Computed values

When AgSr2O2F2 (space group I4/mmm) is calculated with r2SCAN meta-GGA, the unscreened Drude ħω_p is 3.40 eV, the unscreened plasma energy (minimum over polarisation directions) is 0.00 eV, the energy of the lowest plasmon mode is 2.16 eV, the interband absorption onset energy is 3.33 eV, the extent of the optically clear region above the plasmon energy is 1.16 eV and the total solar absorptance of an opaque surface is 58 %.
When NiHf4C2 (space group Cmcm) is calculated with r2SCAN meta-GGA, the unscreened Drude ħω_p is 3.28 eV, the unscreened plasma energy (minimum over polarisation directions) is 1.74 eV, the energy of the lowest plasmon mode is 19.33 eV, the total solar absorptance of an opaque surface is 48 %, the visible light transmittance of a 10 nm film is 32 % and the energy width ΔE of the hyperbolic window is 0.00 eV.
We ran r2SCAN meta-GGA on Ga2InBaGe (space group Imm2) and found that its unscreened Drude ħω_p is 4.45 eV, its unscreened plasma energy (minimum over polarisation directions) is 1.98 eV, its energy of the lowest plasmon mode is 11.81 eV, its total solar absorptance of an opaque surface is 39 %, its visible light transmittance of a 10 nm film is 16 % and its energy width ΔE of the hyperbolic window is 0.00 eV.
When AlIn2Y2 (space group P4/mbm) is calculated with r2SCAN meta-GGA, the unscreened Drude ħω_p is 3.60 eV, the energy of the lowest plasmon mode is 12.68 eV, the total solar absorptance of an opaque surface is 44 %, the visible light transmittance of a 10 nm film is 22 %, the energy width ΔE of the hyperbolic window is 0.00 eV and the mean interband ε″ (800–2500 nm) is 31.
We ran r2SCAN meta-GGA on ZnNi2ScY (space group Imm2) and found that its unscreened Drude ħω_p is 3.96 eV, its unscreened plasma energy (minimum over polarisation directions) is 2.69 eV, its energy of the lowest plasmon mode is 13.46 eV, its plasmonic quality factor −ε1/ε2 at 633 nm is 0.10, its total solar absorptance of an opaque surface is 41 % and its visible light transmittance of a 10 nm film is 26 %.
We ran r2SCAN meta-GGA on ZrHfSc (space group I4mm) and found that its unscreened Drude ħω_p is 3.60 eV, its unscreened plasma energy (minimum over polarisation directions) is 3.44 eV, its energy of the lowest plasmon mode is 15.44 eV, its plasmonic quality factor −ε1/ε2 at 633 nm is 0.20, its total solar absorptance of an opaque surface is 39 % and its visible light transmittance of a 10 nm film is 32 %.
When PaRuGa2 (space group P21/m) is calculated with r2SCAN meta-GGA, the unscreened Drude ħω_p is 2.97 eV, the unscreened plasma energy (minimum over polarisation directions) is 2.13 eV, the energy of the lowest plasmon mode is 17.32 eV, the total solar absorptance of an opaque surface is 46 %, the visible light transmittance of a 10 nm film is 16 % and the energy width ΔE of the hyperbolic window is 0.00 eV.
When Ba2PtAu (space group Amm2) is calculated with r2SCAN meta-GGA, the unscreened Drude ħω_p is 3.84 eV, the unscreened plasma energy (minimum over polarisation directions) is 3.35 eV, the energy of the lowest plasmon mode is 8.25 eV, the total solar absorptance of an opaque surface is 57 %, the visible light transmittance of a 10 nm film is 35 % and the energy width ΔE of the hyperbolic window is 0.00 eV.
When Co5Fe (space group P-62m) is calculated with r2SCAN meta-GGA, the unscreened Drude ħω_p is 6.55 eV, the unscreened plasma energy (minimum over polarisation directions) is 6.49 eV, the plasmonic quality factor −ε1/ε2 at 633 nm is 0.03, the total solar absorptance of an opaque surface is 32 %, the visible light transmittance of a 10 nm film is 13 % and the energy width ΔE of the hyperbolic window is 0.00 eV.
When Zr3CoGa5 (space group P-62m) is calculated with r2SCAN meta-GGA, the unscreened Drude ħω_p is 3.18 eV, the unscreened plasma energy (minimum over polarisation directions) is 2.95 eV, the energy of the lowest plasmon mode is 16.24 eV, the total solar absorptance of an opaque surface is 48 %, the visible light transmittance of a 10 nm film is 19 % and the energy width ΔE of the hyperbolic window is 0.00 eV.
We ran r2SCAN meta-GGA on SrCaAu6 (space group Pm-3) and found that its unscreened Drude ħω_p is 5.47 eV, its energy of the lowest plasmon mode is 10.24 eV, its plasmonic quality factor −ε1/ε2 at 633 nm is 0.05, its total solar absorptance of an opaque surface is 43 %, its visible light transmittance of a 10 nm film is 39 % and its mean interband ε″ (800–2500 nm) is 19.
We ran r2SCAN meta-GGA on Ti2NiAl (space group P4/mmm) and found that its unscreened Drude ħω_p is 3.66 eV, its unscreened plasma energy (minimum over polarisation directions) is 2.81 eV, its energy of the lowest plasmon mode is 15.66 eV, its total solar absorptance of an opaque surface is 43 %, its visible light transmittance of a 10 nm film is 19 % and its energy width ΔE of the hyperbolic window is 0.00 eV.
When Al2CrTa3C2 (space group P3m1) is calculated with r2SCAN meta-GGA, the unscreened Drude ħω_p is 3.53 eV, the unscreened plasma energy (minimum over polarisation directions) is 1.82 eV, the energy of the lowest plasmon mode is 20.58 eV, the total solar absorptance of an opaque surface is 47 %, the visible light transmittance of a 10 nm film is 27 % and the energy width ΔE of the hyperbolic window is 0.00 eV.
We ran r2SCAN meta-GGA on Ga3CoSc3Si2 (space group P-62m) and found that its unscreened Drude ħω_p is 2.97 eV, its unscreened plasma energy (minimum over polarisation directions) is 2.88 eV, its energy of the lowest plasmon mode is 15.61 eV, its total solar absorptance of an opaque surface is 49 %, its visible light transmittance of a 10 nm film is 20 % and its energy width ΔE of the hyperbolic window is 0.00 eV.
When AgIr3Ca2Ge4 (space group P-4m2) is calculated with r2SCAN meta-GGA, the unscreened Drude ħω_p is 4.11 eV, the unscreened plasma energy (minimum over polarisation directions) is 3.09 eV, the energy of the lowest plasmon mode is 16.63 eV, the plasmonic quality factor −ε1/ε2 at 633 nm is 1.1, the total solar absorptance of an opaque surface is 35 % and the visible light transmittance of a 10 nm film is 40 %.
When Sc3Pd2Si3 (space group Cmcm) is calculated with r2SCAN meta-GGA, the unscreened Drude ħω_p is 2.61 eV, the unscreened plasma energy (minimum over polarisation directions) is 1.63 eV, the energy of the lowest plasmon mode is 16.34 eV, the total solar absorptance of an opaque surface is 49 %, the visible light transmittance of a 10 nm film is 27 % and the energy width ΔE of the hyperbolic window is 0.00 eV.
We ran r2SCAN meta-GGA on AuCuCa2N (space group P21/m) and found that its unscreened Drude ħω_p is 3.20 eV, its unscreened plasma energy (minimum over polarisation directions) is 1.13 eV, its energy of the lowest plasmon mode is 11.32 eV, its total solar absorptance of an opaque surface is 58 %, its visible light transmittance of a 10 nm film is 36 % and its energy width ΔE of the hyperbolic window is 0.58 eV.
We ran r2SCAN meta-GGA on Zn3Au2Pt (space group P4/mmm) and found that its unscreened Drude ħω_p is 7.72 eV, its unscreened plasma energy (minimum over polarisation directions) is 7.32 eV, its plasmonic quality factor −ε1/ε2 at 633 nm is 2.1, its total solar absorptance of an opaque surface is 22 %, its visible light transmittance of a 10 nm film is 40 % and its energy width ΔE of the hyperbolic window is 0.00 eV.
We ran r2SCAN meta-GGA on GaTaZr (space group P4/nmm) and found that its unscreened Drude ħω_p is 4.60 eV, its unscreened plasma energy (minimum over polarisation directions) is 3.07 eV, its energy of the lowest plasmon mode is 17.29 eV, its plasmonic quality factor −ε1/ε2 at 633 nm is 0.05, its total solar absorptance of an opaque surface is 44 % and its visible light transmittance of a 10 nm film is 29 %.
When Zn3AuRhNiZr3 (space group P-6) is calculated with r2SCAN meta-GGA, the unscreened Drude ħω_p is 3.20 eV, the unscreened plasma energy (minimum over polarisation directions) is 2.55 eV, the energy of the lowest plasmon mode is 13.89 eV, the total solar absorptance of an opaque surface is 42 %, the visible light transmittance of a 10 nm film is 16 % and the energy width ΔE of the hyperbolic window is 0.00 eV.
When HfY5P6 (space group C2/m) is calculated with r2SCAN meta-GGA, the unscreened Drude ħω_p is 3.44 eV, the unscreened plasma energy (minimum over polarisation directions) is 3.33 eV, the energy of the lowest plasmon mode is 0.96 eV, the extent of the optically clear region above the plasmon energy is 0.18 eV, the total solar absorptance of an opaque surface is 62 % and the visible light transmittance of a 10 nm film is 37 %.
When Pd3Rh2Sc4 (space group P-3m1) is calculated with r2SCAN meta-GGA, the unscreened Drude ħω_p is 4.03 eV, the unscreened plasma energy (minimum over polarisation directions) is 3.71 eV, the energy of the lowest plasmon mode is 10.37 eV, the plasmonic quality factor −ε1/ε2 at 633 nm is 0.17, the total solar absorptance of an opaque surface is 42 % and the visible light transmittance of a 10 nm film is 36 %.
We ran r2SCAN meta-GGA on Sr3Pt7Si2 (space group R-3m) and found that its unscreened Drude ħω_p is 4.44 eV, its unscreened plasma energy (minimum over polarisation directions) is 3.37 eV, its energy of the lowest plasmon mode is 21.51 eV, its plasmonic quality factor −ε1/ε2 at 633 nm is 0.68, its total solar absorptance of an opaque surface is 37 % and its visible light transmittance of a 10 nm film is 36 %.
We ran r2SCAN meta-GGA on YSnSi (space group Cmcm) and found that its unscreened Drude ħω_p is 5.25 eV, its unscreened plasma energy (minimum over polarisation directions) is 3.20 eV, its energy of the lowest plasmon mode is 14.59 eV, its total solar absorptance of an opaque surface is 41 %, its visible light transmittance of a 10 nm film is 27 % and its energy width ΔE of the hyperbolic window is 0.00 eV.
When HfZrIr6 (space group P4/mmm) is calculated with r2SCAN meta-GGA, the unscreened Drude ħω_p is 6.00 eV, the energy of the lowest plasmon mode is 13.96 eV, the total solar absorptance of an opaque surface is 40 %, the visible light transmittance of a 10 nm film is 24 %, the energy width ΔE of the hyperbolic window is 0.00 eV and the mean interband ε″ (800–2500 nm) is 36.
When Sr3Ag2Au9 (space group Immm) is calculated with r2SCAN meta-GGA, the unscreened Drude ħω_p is 4.04 eV, the unscreened plasma energy (minimum over polarisation directions) is 3.49 eV, the plasmonic quality factor −ε1/ε2 at 633 nm is 0.89, the total solar absorptance of an opaque surface is 36 %, the visible light transmittance of a 10 nm film is 41 % and the energy width ΔE of the hyperbolic window is 0.00 eV.
When ThMgPd2Ge2 (space group P-3m1) is calculated with r2SCAN meta-GGA, the unscreened Drude ħω_p is 4.76 eV, the energy of the lowest plasmon mode is 15.26 eV, the total solar absorptance of an opaque surface is 46 %, the visible light transmittance of a 10 nm film is 32 %, the energy width ΔE of the hyperbolic window is 0.00 eV and the mean interband ε″ (800–2500 nm) is 22.
We ran r2SCAN meta-GGA on Cr6MnFe (space group P4/mmm) and found that its unscreened Drude ħω_p is 2.49 eV, its unscreened plasma energy (minimum over polarisation directions) is 2.38 eV, its energy of the lowest plasmon mode is 15.93 eV, its total solar absorptance of an opaque surface is 47 %, its visible light transmittance of a 10 nm film is 17 % and its energy width ΔE of the hyperbolic window is 0.00 eV.
When NbTi2Sc (space group P4/mmm) is calculated with r2SCAN meta-GGA, the unscreened Drude ħω_p is 3.26 eV, the unscreened plasma energy (minimum over polarisation directions) is 2.99 eV, the energy of the lowest plasmon mode is 12.89 eV, the total solar absorptance of an opaque surface is 41 %, the visible light transmittance of a 10 nm film is 24 % and the energy width ΔE of the hyperbolic window is 0.00 eV.
We ran r2SCAN meta-GGA on PtRh3La4 (space group Pmm2) and found that its unscreened Drude ħω_p is 3.57 eV, its unscreened plasma energy (minimum over polarisation directions) is 3.37 eV, its energy of the lowest plasmon mode is 11.08 eV, its total solar absorptance of an opaque surface is 43 %, its visible light transmittance of a 10 nm film is 18 % and its energy width ΔE of the hyperbolic window is 0.00 eV.
When Sc2AsSe (space group P63/mmc) is calculated with r2SCAN meta-GGA, the unscreened Drude ħω_p is 3.60 eV, the unscreened plasma energy (minimum over polarisation directions) is 2.03 eV, the energy of the lowest plasmon mode is 10.45 eV, the total solar absorptance of an opaque surface is 61 %, the visible light transmittance of a 10 nm film is 49 % and the energy width ΔE of the hyperbolic window is 0.48 eV.
We ran r2SCAN meta-GGA on VRh2Ir (space group Ama2) and found that its unscreened Drude ħω_p is 4.92 eV, its unscreened plasma energy (minimum over polarisation directions) is 4.81 eV, its energy of the lowest plasmon mode is 10.53 eV, its total solar absorptance of an opaque surface is 32 %, its visible light transmittance of a 10 nm film is 5 % and its energy width ΔE of the hyperbolic window is 0.00 eV.